HfSe (Cmcm, #63) by r2SCAN → formation energy -1.21 eV/atom
TaRh$_{6}$Au$_{2}$ (Immm, #71) by PBEsol → volume per atom 14.8 Å³ per atom
Cu$_{3}$PS$_{4}$ (I$\bar{4}$2m, #121) by PBEsol → C$_{33}$ 122.2 GPa, C$_{44}$ 49.88 GPa, ν$_{H}$ 0.327, polycrystalline longitudinal sound velocity 5.735 km/s, transverse acoustic velocity v$_{T}$ in polycrystalline form 2.905 km/s, elastic-constant Debye temperature T$_{D}$ 378.5 K
Zr3TiO8 (P-43m), -2.4% biaxial strain in the (001) plane by HSE06 (remark: doubtful) → m$_{e}$* 2.17 m₀
CTe2 (Cmce) by vdW-DF3-opt2 → calculated E$_{g}$ 0.98 eV
VNbFe$_{4}$ (F$\bar{4}$3m, #216), with the lattice vectors of VReFe$_{4}$ by SevenNet-0 (machine-learned potential) → modulus of rigidity (Hill average) 93.16 GPa, Young's modulus (Voigt–Reuss–Hill average) 260.9 GPa, C$_{11}$ 555.4 GPa, C$_{12}$ 375.0 GPa, C$_{44}$ 95.17 GPa, ν$_{H}$ 0.400
SiGe (P$\bar{3}$m1, #164) by GFN1-xTB (tight binding) → volume per atom 23.2 Å³ per atom
La2Zr2O7 (Fd-3m) by RS-DDH → calculated E$_{g}$ 6.20 eV